| compound | symmetry | case | theory | result | experimental value |
|---|---|---|---|---|---|
| hexagonal TiGe | P63/mmc | started as NiAs type | GGA-PBEsol | mass per unit volume 5.759 g/cm^3; average nearest-neighbor distance 2.597 angstrom; a 3.535 angstrom; length of lattice vector c 6.422 angstrom; shortest interatomic distance involving Ti 2.597 angstrom | TiGe (orthorhombic, Pmm2): density = 5.86 g/cm³ |
| hexagonal HfZr5N6 | P-6m2 | +1.2% biaxial strain in the (11-20) plane | PET-OMat-S (machine-learned potential) | energy difference ΔE with respect to the unstrained lattice 5.037 meV/atom; average of the two in-plane principal stresses (tension taken as positive) 5.623 GPa | - |
| monoclinic HfSnS4 | Cm | - | GGA-PBEsol | calculated E_gap 0.38 eV | - |
| Al2SeS | - | sheet | GGA-PBEsol | lowest zone-center optical phonon frequency (negative if imaginary) 69.39 cm^-1 | - |